formula & space group & case & theory & remark & surface energy σ [J/m^2] \\
\hline
tetragonal Au$_{4}$Nb & I4/m & (1 1 0) facet, 13.5 Å film & MACE-MPA-0 (machine-learned potential) & - & 1.0 \\
CrPd3Cu3 & P63/m & (0001) surface, 11.0 Å film & PET-OMat-S (machine-learned potential) & not the ground state & 1.3 \\
rhombohedral Ti$_{2}$Zr$_{2}$C$_{3}$N & R$\bar{3}$m & (11$\bar{2}$0) facet, 4.7 Å film & PBEsol & - & 3.4 \\
CoCu2Al4 & Cm & (010) surface, 4.1 Å film & HSE06 & doubtful: it includes the strain energy of another functional's geometry & 1.3 \\
BaAuAgGe2 & I-4m2 & (100) surface, 4.6 Å film & r²SCAN+SOC & - & 0.7 \\
tetragonal Ga$_{2}$Ni$_{5}$Sb & I4/mmm & (1 0 0) facet, 9.3 Å film & PBEsol & - & 1.6 \\
orthorhombic Ag$_{3}$AsSe$_{4}$ & Pmn2$_{1}$ & (1 0 0) facet, 8.0 Å film & r²SCAN & - & 0.2 \\
tetragonal SnScBa & P4/nmm & (1 0 0) facet, 9.9 Å film & MACE-MPA-0 (machine-learned potential) & - & 0.6 \\
tetragonal HgAg$_{2}$GeTe$_{4}$ & I$\bar{4}$2m & (1 0 0) facet, 12.7 Å film & r²SCAN & - & 0.3 \\
orthorhombic Ga$_{2}$IrLa$_{5}$ & Pbam & (1 0 0) facet, 7.9 Å film & HSE12s & doubtful: it includes the strain energy of another functional's geometry & 0.7 \\
trigonal Cu$_{9}$NiPt$_{2}$ & P$\bar{3}$m1 & (0001) facet, 12.5 Å film & PBEsol & - & 1.6 \\
TaRh2Al & I4/mmm & (100) surface, 8.1 Å film & LDA & doubtful: it includes the strain energy of another functional's geometry & 2.7 \\
tetragonal Cu$_{4}$Ni$_{2}$Sc & I4/mmm & (1 0 1) facet, 3.7 Å film & PET-OMat-S (machine-learned potential) & - & 1.8 \\
tetragonal Ga$_{4}$Rh & P$\bar{4}$2$_{1}$c & (0 0 1) facet, 6.5 Å film & HSE06 & doubtful: it includes the strain energy of another functional's geometry & 1.1 \\
orthorhombic GaTlO$_{2}$ & Ima2 & (0 1 0) facet, 4.0 Å film & r²SCAN & - & 0.9 \\
anti-CdCl2-type Cs2O & R-3m & (11-20) surface, 6.2 Å film & SevenNet-l3i5 (machine-learned potential) & - & 0.2 \\
hexagonal Fe$_{2}$Si (diiron silicide) & P$\bar{6}$2m & (10$\bar{1}$0) facet, 16.7 Å film & HSE06 & doubtful: it includes the strain energy of another functional's geometry & 1.8 \\
cubic PtGeTe & P2$_{1}$3 & (0 0 1) facet, 6.3 Å film & PBEsol & - & 0.8 \\
monoclinic In$_{2}$AuPd$_{8}$ & C2/m & (0 0 1) facet, 12.1 Å film & HISS & doubtful: it includes the strain energy of another functional's geometry & 1.4 \\
Ba3MgGe2 & Ibam & (010) surface, 15.3 Å film & r²SCAN & - & 0.4 \\
trigonal Ba$_{2}$H$_{3}$I & P$\bar{3}$m1 & (11$\bar{2}$0) facet, 8.9 Å film & r²SCAN & - & 0.4 \\
rhombohedral AlCdSbS & R3m & (11$\bar{2}$0) facet, 8.5 Å film & N12 & doubtful: it includes the strain energy of another functional's geometry & 0.4 \\
La3As2S & Immm & (100) surface, 8.5 Å film & PET-OMat-S (machine-learned potential) & - & 1.0 \\
wurtzite-derived Mg$_{2}$SbN$_{3}$ & - & (1 1 0) facet, 15.4 Å film & PBEsol+D3(BJ) & doubtful: it includes the strain energy of another functional's geometry & 2.1 \\
tetragonal Al$_{5}$NiPd$_{4}$ & P4/mmm & (1 1 0) facet, 8.5 Å film & BEEF-vdW & doubtful: it includes the strain energy of another functional's geometry & 1.3 \\
tetragonal V$_{2}$WO$_{6}$ & P4$_{2}$/mnm & (1 0 0) facet, 4.6 Å film & r²SCAN & - & 1.1 \\
rhombohedral InYSe$_{2}$ & R3m & (11$\bar{2}$0) facet, 4.0 Å film & HISS & doubtful: it includes the strain energy of another functional's geometry & 0.5 \\
triclinic Ba$_{2}$PN$_{3}$ & P$\bar{1}$ & (0 0 1) facet, 6.3 Å film & HISS+SOC & doubtful: it includes the strain energy of another functional's geometry & 0.7 \\
CrFe5Ni6 & C2/m & (100) surface, 12.1 Å film & PET-OMat-S (machine-learned potential) & - & 2.2 \\
Pb4SnS4Te & R3m & (11-20) surface, 8.5 Å film & WC & doubtful: it includes the strain energy of another functional's geometry & 0.3 \\
Au2Cu2SnBi & I4mm & (100) surface, 4.2 Å film & MACE-MPA-0 (machine-learned potential) & - & 0.6 \\
monoclinic BiSO$_{3}$F & P2$_{1}$/m & (0 1 0) facet, 10.6 Å film & r²SCAN & - & 0.3 \\